Computed values

| crystal | space group | system | theory | result |
|---|---|---|---|---|
| tetragonal niobium(IV) oxide | I4₁/amd, no. 141 | - | r²SCAN | contrast of the reflectance between polarisations at 633 nm 44 points; mean ε2 of the transitions between bands from 800 to 2500 nm 1.6; mean absorption of a small sphere in water from 700 to 1350 nm 3.4 μm² per μm³; mean absorption of a small sphere in water from 400 to 700 nm 43.1 μm² per μm³ |
| tetragonal Ba₂TaMoO₆ | P4/mmm, no. 123 | - | r²SCAN | contrast of the reflectance between polarisations at 633 nm 6 points; redness a* less yellowness b* -78 |
| orthorhombic K₂Li₂Ba₄Ag₄Po₃Te₉ | Pmm2, no. 25 | wavelength: 633, thickness: 10 | r2SCAN+rVV10 | contrast of the reflectance between polarisations at 633 nm 41 points; redness a* less yellowness b* 38 |
| Sc3Se4 | Cmmm | - | r2SCAN+rVV10 | contrast of the reflectance between polarisations at 633 nm 9 points |
| Na2Li2NbO4 | P2/c | - | r²SCAN | contrast of the reflectance between polarisations at 633 nm 8 points; mean ε2 of the transitions between bands from 800 to 2500 nm 1.9; mean absorption of a small sphere in water from 700 to 1350 nm 29.4 μm² per μm³; mean absorption of a small sphere in water from 400 to 700 nm 3.2 μm² per μm³ |
| Ca3LaO4 | I4132 | - | r²SCAN | contrast of the reflectance between polarisations at 633 nm 0 points; mean ε2 of the transitions between bands from 800 to 2500 nm 7.7; mean absorption of a small sphere in water from 700 to 1350 nm 36.7 μm² per μm³; mean absorption of a small sphere in water from 400 to 700 nm 9.7 μm² per μm³ |
| orthorhombic ordered Ba₀.₅Ca₀.₅NbO₃ | Pmn2₁, no. 31 | - | r²SCAN | contrast of the reflectance between polarisations at 633 nm 9 points; redness a* less yellowness b* 36 |
| Ca2YC6 | C2/m | - | r²SCAN | contrast of the reflectance between polarisations at 633 nm 32 points; mean ε2 of the transitions between bands from 800 to 2500 nm 6.6; mean absorption of a small sphere in water from 700 to 1350 nm 30.1 μm² per μm³; mean absorption of a small sphere in water from 400 to 700 nm 12.1 μm² per μm³ |
| orthorhombic Rb₂Nb₃W₃O₁₄F₄ | Pmm2, no. 25 | - | r²SCAN | contrast of the reflectance between polarisations at 633 nm 22 points |
| Li4NbO4 | P2/c | wavelength: 633, thickness: 10 | r²SCAN | contrast of the reflectance between polarisations at 633 nm 12 points; mean absorption of a small sphere in water from 400 to 700 nm 3.4 μm² per μm³; mean absorption of a small sphere in water from 700 to 1350 nm 27.3 μm² per μm³; mean ε2 of the transitions between bands from 800 to 2500 nm 8.1 |
| monoclinic MgZr₂N₃ | C2/m, no. 12 | - | r²SCAN | contrast of the reflectance between polarisations at 633 nm 11 points; mean ε2 of the transitions between bands from 800 to 2500 nm 2.0; mean absorption of a small sphere in water from 700 to 1350 nm 29.1 μm² per μm³; mean absorption of a small sphere in water from 400 to 700 nm 9.9 μm² per μm³ |
| trigonal ordered In₀.₅Ga₀.₅HfNCl | P3̄, no. 147 | wavelength: 633, thickness: 10 | r2SCAN+rVV10 | contrast of the reflectance between polarisations at 633 nm 49 points |